Simulation summary

1. pyrite palladium pernitride(001) surface, thickness t = 9.7 Å: PBEsol mean distance to the nearest neighbour 1.493 Å, distance between the film's outermost nuclei 11.07 Å, shortest distance between two atoms 1.220 Å
2. FeRhNi2 (I4/mmm), (100) surface, 3.6 Å film: r²SCAN work function 4.70 eV
3. BGaP2 (Cmmm): PBEsol+D3 (remark: doubtful: it includes the strain energy of another functional's geometry) formation energy -0.16 eV/atom
4. AgCd2GaSe4 (I-42m), (100) surface, 15.0 Å film: HSE06 calculated band gap 1.58 eV [expt.: bulk AgCd2GaSe4 (phase not stated): band gap = 1.7 eV (293 K, approximate value)]
5. As2GaIn(100) surface (P-4m2), thickness t = 10.4 Å: PET-MAD-S 1.6 (machine-learned potential) surface energy 0.60 J/m2
6. TaNbO5 (Cc), Re substituting for Ta, 1 in 4: r²SCAN (remark: doubtful) calculated widest gap near the Fermi level 1.361 eV
7. In3Sn4 (I4/mmm), Ga_In defect (next to 8 In and 4 Sn), on 1 of 15 sublattice sites: HISS density of states within about 0.4 eV of the Fermi level 0.431 states/eV per atom
8. CoGe4NiRu2(010) surface (Cm), thickness t = 7.5 Å: PBEsol work function 4.75 eV